According to rev-vdW-DF2, the band of the O-H stretch of weakly hydrogen-bonded OH bonded to Si (one mode per cell) at the reacting site before the step O-H* + O-HfI3* → (O)2HfI2* + HI (earlier: HfI4 binds at O-H and loses I as HI) on amorphous SiO₂ surface with 4.1 OH groups per nm² (lateral cell size 1.5 nm²) (remark: not checked against measurements; one small patch, and a learned potential made the glass) has an infrared intensity (per cell, field normal to the surface) of 140 km/mol.

At the DFT-PBEsol level, the band of the bend of OH bonded to two Hf (mixed with the Hf-O stretch of OH bonded to two Hf; the 4th highest in wavenumber of 4 such; one mode per cell) at the reacting site after the step O-HfCl3* + H2O → O-HfCl2(OH)* + HCl (earlier: HfCl4 binds at O-H and loses Cl as HCl) on hydroxylated m-HfO₂(1̄11) with 2.3 terminal and 2.3 bridging OH groups per nm² (lateral cell size 1.3 nm²) (remark: not checked against measurements; the product may have lower forms) shows an infrared intensity (per cell, field normal to the surface) of 27 km/mol.